First-principles data

PBEsol run on Cs2GeSe3 (space group C2/m) finished: theoretical widest gap near the Fermi level = 1.619 eV, theoretical gap between filled and empty levels = 1.619 eV
RS-DDH run on Sc4InAlN6 (space group P2/m), Ga substituting for Al, 1 in 4 finished: theoretical widest gap near the Fermi level = 1.827 eV, theoretical gap between filled and empty levels = 1.827 eV
HSE06 run on trigonal AlB4InN6 (space group #156), Ge replacing B (site 1 of 4), doped with 8.33% germanium finished: theoretical widest gap near the Fermi level = 0.844 eV, theoretical gap between filled and empty levels = 0.000 eV
HSE06 run on orthorhombic As2B4PSb (space group #25) finished: theoretical widest gap near the Fermi level = 1.218 eV, theoretical gap between filled and empty levels = 1.218 eV